{"formula": "(0001) surface of β-Si3N4 with NH2 and NH coverages of 6.0 and 6.0 nm⁻²", "case": "Ru atom (in a molecule with no bond to the surface; bonded to 10 C) of intact adsorbed (2,4-dimethylpentadienyl)(ethylcyclopentadienyl)ruthenium, surface coverage 0.67 nm⁻²", "xc": "r2SCAN+rVV10", "shortest Ru–C bond [Å]": 2.15, "longest Ru–C bond [Å]": 2.22, "z − z(top heavy atom of the adsorbate-free surface) [Å]": 3.7}